DFT results

## wurtzite ZnO (0001) slab model (space group P63mc, 3 cation layers, no substrate), 2×2 cell, with 2 × (F⁻ added on the positive face and H⁺ added on the negative face) per 36 Å² cell
r2SCAN+rVV10 results
remark: not checked against measurements
diagonal component of the surface stress tensor along the 6.46 Å cell edge (tension positive): 0.80 N/m
surface stress perpendicular to the 6.46 Å cell edge (tensile positive): 0.71 N/m
absolute value of the shear surface stress τ_xy with x parallel to the 6.46 Å lattice vector: 0.09 N/m